Simulation summary

r2SCAN+rVV10 gives RuSiTe [P2<sub>1</sub>/c, No. 14] a formation energy per atom of -0.2 eV/atom.